Calculated properties

Formula & Space group & System & experimental value & Theory & Result \\
\hline
Mg2CdZn3O6 & P3m1, no. 156 & - & - & PBE & a 3.340 Å; unit cell dimension c 16.18 Å; theoretical density 4.812 g/cm^3; mean nearest-neighbor separation 2.011 Å; minimum first-shell coordination distance d_min of Cd 2.165 Å; distance from Cd to its farthest first-shell neighbor 2.257 Å \\
WGeSiO6 & P2, no. 3 & under uniaxial strain of +3% in the [001] direction & - & PBE & a 4.709 Å; b lattice parameter 6.412 Å; unit cell dimension c 5.500 Å; theoretical density 4.234 g/cm^3; mean nearest-neighbor separation 1.707 Å; minimum first-shell coordination distance d_min of Si 1.642 Å \\
ScBN2 & C2/m, no. 12 & (001)-plane biaxial strain: -2.4% & - & PBE & a 10.94 Å; b lattice parameter 2.638 Å; unit cell dimension c 5.670 Å; theoretical density 3.774 g/cm^3; mean nearest-neighbor separation 1.634 Å; minimum first-shell coordination distance d_min of N 1.415 Å \\
HfZrTa2Se8 & P2/m, no. 10 & (001)-plane biaxial strain: +3% & - & r2SCAN+D3(BJ) & a 6.469 Å; b lattice parameter 3.713 Å; unit cell dimension c 12.27 Å; theoretical density 7.117 g/cm^3; mean nearest-neighbor separation 2.631 Å; minimum first-shell coordination distance d_min of Zr 2.694 Å \\
Ag3Cu3Sn2 & Amm2 & -1.6% biaxial strain in the (001) plane & - & PBEsol & a 4.385 Å; b lattice parameter 5.698 Å; unit cell dimension c 10.27 Å; theoretical density 9.730 g/cm^3; mean nearest-neighbor separation 2.705 Å; minimum first-shell coordination distance d_min of Ag 2.728 Å \\
BiSbSeTe2 & R3m, no. 160 & pressure: 1.5 GPa & - & PBE+D3(BJ) & a 4.207 Å; unit cell dimension c 29.03 Å; theoretical density 7.445 g/cm^3; mean nearest-neighbor separation 3.000 Å; minimum first-shell coordination distance d_min of Sb 2.977 Å; distance from Sb to its farthest first-shell neighbor 2.985 Å \\
SnGe2Te3 & I4/mmm & at 4.5 GPa & - & PBEsol & a 4.168 Å; unit cell dimension c 17.62 Å; theoretical density 7.020 g/cm^3; mean nearest-neighbor separation 2.879 Å; minimum first-shell coordination distance d_min of Te 2.845 Å; distance from Te to its farthest first-shell neighbor 3.014 Å \\
BeZnO2 & I-42d & - & - & PBE & a 4.306 Å; unit cell dimension c 8.028 Å; theoretical density 4.748 g/cm^3; mean nearest-neighbor separation 1.756 Å \\
MgSnO2 & P2_1/m, no. 11 & pressure: 9 GPa & - & PBE+D3(BJ) & a 4.670 Å; b lattice parameter 3.332 Å; unit cell dimension c 7.004 Å; theoretical density 5.374 g/cm^3; mean nearest-neighbor separation 2.003 Å; average distance from the Mg site to its 4 nearest neighbors 1.974 Å \\
Ga2SiO5 & Pnnm & - & - & PBE & a 8.104 Å; b lattice parameter 8.237 Å; unit cell dimension c 5.822 Å; theoretical density 4.231 g/cm^3; mean nearest-neighbor separation 1.747 Å; minimum first-shell coordination distance d_min of O 1.647 Å \\
In3Al3P2Sb4 & P3m1, no. 156 & pressure: 2 GPa & - & r2SCAN & a 4.304 Å; unit cell dimension c 21.03 Å; theoretical density 4.796 g/cm^3; mean nearest-neighbor separation 2.548 Å; minimum first-shell coordination distance d_min of Sb 2.638 Å; distance from Sb to its farthest first-shell neighbor 2.803 Å \\
Ag3Zn & Pm-3m & - & - & PBE & a 4.088 Å; theoretical density 9.456 g/cm^3; mean nearest-neighbor separation 2.890 Å \\
barium ferroniobate (Ba2FeNbO6) & Amm2, no. 38 & - & - & PBE & a 8.423 Å; b lattice parameter 5.706 Å; unit cell dimension c 5.709 Å; theoretical density 6.288 g/cm^3; mean nearest-neighbor separation 2.142 Å; minimum first-shell coordination distance d_min of Nb 1.957 Å \\
NbCrN2 & Pmm2, no. 25 & - & - & PBEsol & a 2.734 Å; b lattice parameter 2.808 Å; unit cell dimension c 4.838 Å; theoretical density 7.732 g/cm^3; mean nearest-neighbor separation 2.098 Å; minimum first-shell coordination distance d_min of N 2.075 Å \\
CsVBr3 & P6_3/mmc, no. 194 & antiferromagnetic order between adjacent (0001) planes & CsVBr3 (CsNiCl3 type, P63/mmc): a = 7.56, c = 6.32 Å & PBEsol & a 7.518 Å; unit cell dimension c 6.080 Å; theoretical density 4.726 g/cm^3; mean nearest-neighbor separation 2.819 Å \\
CeB3C3 & R3m & -1.5% biaxial strain in the (0001) plane & - & PBEsol & a 5.933 Å; unit cell dimension c 6.387 Å; theoretical density 5.336 g/cm^3; mean nearest-neighbor separation 1.661 Å; minimum first-shell coordination distance d_min of B 1.526 Å; distance from B to its farthest first-shell neighbor 1.595 Å \\
CdZn5S6 & P3m1 & +2% biaxial strain in the (0001) plane & - & PBE & a 3.975 Å; unit cell dimension c 19.02 Å; theoretical density 4.030 g/cm^3; mean nearest-neighbor separation 2.376 Å; minimum first-shell coordination distance d_min of Cd 2.514 Å; distance from Cd to its farthest first-shell neighbor 2.559 Å \\
Pb2ZrTiO6 & P4mm & -1% uniaxial strain along [110] & - & PBE & a 3.973 Å; unit cell dimension c 9.118 Å; theoretical density 7.492 g/cm^3; mean nearest-neighbor separation 2.062 Å; minimum first-shell coordination distance d_min of Ti 1.754 Å; distance from Ti to its farthest first-shell neighbor 1.754 Å \\
AlBN2 & R3m, no. 160 & - & - & r2SCAN & a 2.852 Å; unit cell dimension c 13.97 Å; theoretical density 3.332 g/cm^3; mean nearest-neighbor separation 1.642 Å \\
MoSTe & R3m, no. 160 & pressure: 1 GPa & - & PBE+D3(BJ) & a 3.313 Å; unit cell dimension c 18.73 Å; theoretical density 7.150 g/cm^3; mean nearest-neighbor separation 2.511 Å; minimum first-shell coordination distance d_min of S 2.411 Å; distance from S to its farthest first-shell neighbor 2.411 Å \\
SnSSe & C2/m, no. 12 & under uniaxial strain of -2% in the [010] direction & - & PBE+D3(BJ) & a 13.52 Å; b lattice parameter 3.677 Å; unit cell dimension c 6.508 Å; theoretical density 5.326 g/cm^3; mean nearest-neighbor separation 2.625 Å; minimum first-shell coordination distance d_min of Se 2.687 Å \\
FeNiB2 & I-4m2, no. 119 & (110)-plane biaxial strain: -3% & - & PBEsol & a 2.919 Å; unit cell dimension c 14.12 Å; theoretical density 7.530 g/cm^3; mean nearest-neighbor separation 1.896 Å; minimum first-shell coordination distance d_min of B 1.777 Å; distance from B to its farthest first-shell neighbor 1.777 Å \\
D023 hafnium trialuminide & - & under uniaxial strain of -1% in the [001] direction & unstrained HfAl3 (I4/mmm): density = 6.31 g/cm³ (X-ray); unstrained HfAl3 (TiAl3 type (DO22), I4/mmm): a = 3.89 Å (high-temperature form) & PBEsol & a 3.975 Å; unit cell dimension c 16.89 Å; theoretical density 6.457 g/cm^3; mean nearest-neighbor separation 2.811 Å; minimum first-shell coordination distance d_min of Hf 2.812 Å; distance from Hf to its farthest first-shell neighbor 2.970 Å \\
Sr2TiNbO6 & P4/mmm & - & - & PBEsol & a 3.963 Å; unit cell dimension c 7.918 Å; theoretical density 5.501 g/cm^3; mean nearest-neighbor separation 2.124 Å \\